An In atom (bonded to 5 O; 3.81 Å from the defect) at an O vacancy holding two H (charge +2; as one H on metal and a hydroxyl; the missing O was bonded to 2 In and 1 Ga; nearest metals Ga at 1.8 Å, In at 2.3 Å, In at 2.4 Å, Ga at 3.2 Å and In at 3.4 Å) in amorphous InGaZnO4 of low density (5.24 g/cm³) was studied in HSE06 on r2SCAN geometries (remark: such values missed their lab check, which had only other elements; a learned potential made the glass), where its ¹¹⁵In nuclear quadrupole coupling constant (C_Q) equals 237 MHz.

Within r²SCAN, nitrogen adsorption system on bcc molybdenum (110) with one adsorbed atom per cell (112 Å² surface cell) is found to have a mean Mo–N bond distance across the interface between added atoms and substrate of 1.99 Å.

Hf$_{\mathrm{Al}}$ in α-Al$_{2}$O$_{3}$ (space group R$\bar{3}$c) (in its lowest form at each charge) was studied in HSE (remark: not checked against measurements), where its defect relaxation volume for q = 0 equals 11.3 Å3.

Within r2SCAN+rVV10, Ru(EtCp)2 adsorbed on a free monolayer of WSe2 (coverage 0.66 per nm², intact) (remark: not checked against measurements) is found to have an E$_{ads}$ (negative for stable adsorption) of -0.67 eV.

single Cu atom on free-standing graphene with a C monovacancy (where it lands) was studied in r2SCAN+rVV10, where its q$_{Bader}$(Cu) equals 0.61 e, its Hirshfeld-partitioned spin magnetization on Cu equals 0.31 Bohr magnetons, its total spin moment M$_{tot}$ equals 1 Bohr magnetons and its shortest copper–carbon distance equals 1.85 Å.

HfO$_{2}$ in the monoclinic P21/c phase (clamped to the polar phase's (001) plane at +2% biaxial strain, in its own lowest orientation) was studied in LDA (remark: not checked against measurements), where its mean static relative permittivity at constant strain equals 17.3, its clamped out-of-plane static permittivity, with the long and twofold axes both in the film plane equals 20.0, its tr(ε$_{∞}$)/3 equals 4.96, its smallest principal value of ε$_{r}$^S (static) equals 14.5, its intermediate principal value of the clamped static dielectric tensor equals 17.5 and its largest eigenvalue of the static dielectric tensor at fixed strain equals 20.1.

Within r²SCAN, an In atom (with a share of the trapped electrons; neighbours O at 2.21, 2.24, 2.27, 2.37, 2.39 and 2.41 Å; nearest metal In at 2.86 Å; 3.55 Å from the defect) at an O vacancy holding one H (charge -1; as H on metal; the missing O was bonded to 2 In and 1 Zn; nearest metals In at 2.0 Å, Zn at 2.3 Å, In at 2.5 Å, Ga at 2.8 Å and Ga at 3.4 Å) in In-Ga-Zn oxide (amorphous, 3:2:1 metal atomic ratio) (remark: such values missed their lab check, which had only other elements; a learned potential made the glass; it may ionize in a larger cell; metals trap two of the electrons, and in HSE06 such forms are almost never as stable as charge +1; the sign means little, as η is near 1) is found to have a ¹¹⁵In nuclear quadrupole coupling constant (C_Q) of 144 MHz and a η$_{Q}$ of 0.90.

Within a collision-limit estimate on r2SCAN-D4//PBE0-D3(BJ), the gas-phase reaction TiCl3Br → TiCl2Br + Cl (remark: not checked against measurements) is found to have an upper bound on log10(k∞/s⁻¹) at 200 °C of -27.2, an upper bound on log10(k∞/s⁻¹) at 300 °C of -19.5 and an upper bound on log10(k∞/s⁻¹) at 400 °C of -14.0.

the gas-phase dissociation IrCp(PH3)⁻ → Ir(PH3) + Cp⁻ was studied in ωB97M-V//ωB97X-D3(BJ) (remark: not checked against measurements), where its energy change on dissociation at 0 K equals 2.32 eV.

Within RPBE-D3//r2SCAN+rVV10, trisilylamine adsorbed on bare Cu2O(111) (coverage 0.81 per nm², reacted: split into Si3NH8 (on Cu and O) and H (on Cu), 1 Si-H bond opened) (remark: not checked against measurements; the surface is metastable, as it has a lower form; other products may be lower) is found to have a ΔE$_{ads}$, reactive, from the gas phase (exothermic < 0) of -2.90 eV.

An In atom (neighbours O at 2.07, 2.12, 2.14, 2.19 and 2.24 Å; nearest metal Zn at 3.04 Å; 3.31 Å from the defect) at interstitial H (charge 0; as H on metal; nearest metals Zn at 1.7 Å, Zn at 1.8 Å, Zn at 2.5 Å, Zn at 3.1 Å and In at 3.3 Å) in amorphous indium-zinc oxide (1:2 In:Zn) was studied in HSE06 on r2SCAN geometries (remark: a learned potential made the glass; the structure isn't a minimum in HSE06; this method's Ga and In couplings were 30 to 70% too small in two measured radicals; the isotropic part lacks core polarization; this form is never the stable one in HSE06), where its a$_{iso}$(¹¹⁵In) equals -70.4 MHz, its ¹¹⁵In HFCC (smallest-magnitude principal component) equals -69.2 MHz, its principal value of A(¹¹⁵In) with the second-largest magnitude equals -69.8 MHz and its A$_{max}$(¹¹⁵In) (hyperfine principal value of largest magnitude) equals -72.3 MHz.

A free-standing 0.53 nm thick (001) film of TiSi$_{2}$ (space group Cmcm) (3 atomic layers) was studied in RPBE on rescaled r2SCAN geometries, where its electronic density of states at the Fermi energy, N(E$_{F}$) equals 0.475 states/(eV atom).

Se on O's site in α-quartz SiO2 (space group P3221) (charge +1, spin 1/2, about C1 symmetry, nucleus: O with 2 Si at 1.62 to 1.63 Å, 3.25 Å from the atom with the most spin) was studied in r2SCAN on HSE06 geometries (remark: in a test radical the isotropic part was over 25% off the all-electron value), where its ¹⁷O hyperfine coupling (A$_{xx}$ + A$_{yy}$ + A$_{zz}$)/3 equals -12.1 MHz and its electron–nuclear dipolar coupling constant T for ¹⁷O (A∥ = A$_{iso}$ + 2T) equals -3.38 MHz.

Within PBEsol on rescaled r2SCAN geometries, a free-standing 0.75 nm diameter [110] nanowire of TiN (space group Fm$\bar{3}$m) (14 atoms per repeat, as Ti7N7) is found to have a largest atomic moment, m$_{max}$ of 0.55 Bohr magnetons, an algebraically smallest magnetic moment on any atom (largest moment defined as positive) of -0.02 Bohr magnetons and a Σμ_i over all atoms in the 14-atom cell of 1.35 Bohr magnetons.

A free-standing 0.69 nm thick (111) film of TiAl (space group P4/mmm) (indices of the four-atom cell, 3 atomic layers, in a competing spin state with moments of up to 0.36 μB that sum to 0.85 μB) was studied in PBEsol on rescaled r2SCAN geometries (remark: functionals differ widely on its moments), where its energy per 6-atom cell relative to the spin state with moments of up to 0.11 μB summing to 0.25 μB equals 0.004 eV.

the reaction Ru(CH3C(CH)C(CH2)CH3)* → Ru* + CH3C(CH)C(CH2)CH3* on Ru/Si-terminated CsCl-type RuSi(110) was studied in RPBE//rev-vdW-DF2 (remark: a much lower path may exist; an earlier saddle may be higher; only an estimate, as no saddle converged), where its energy barrier for the surface reaction from the adsorbed initial state equals 1.85 eV.